compound & symmetry & functional & remark & dE_g/dP [meV/GPa] & computed dE_g/d ln V [eV] & computed direct-gap volume deformation potential aV [eV] & d(log moment)/d(log volume) & modulus of hydrostatic compression [GPa] \\
\hline
Sm2Cu(SO4)2(TeO3)2 & P-1 & r²SCAN & 4f levels left out; 4f moments left out & 38.8 & -2.08 & -2.11 & -0.06 & 53.6 \\